With HSE06 hybrid DFT, we obtain for the (10-1) surface of CaS3O10 (P21/c) (ending in half a plane of O over half a plane of O, O, S3O2, CaO4, 2 O, CaO4, S3O2, O and 2 O, from the bulk band edges) an electron affinity of 2.33 eV.